Be(OH)2 (P212121) | r²SCAN+rVV10 | calculated density 1.97 g/cm3 | decomposition energy ΔEd (compound minus competing phases) -3 meV/atom | atomization energy per atom 4.70 eV atom⁻¹ [observed: density = 1.92 g/cm³ (behoite (β)), cohesive energy = 517.98 kcal/mol (single crystal, atomization enthalpy at 298.15 K)]
Rb2K2I (#129) | r²SCAN+rVV10 | calculated density 1.83 g/cm3 | atomization energy per atom 1.65 eV atom⁻¹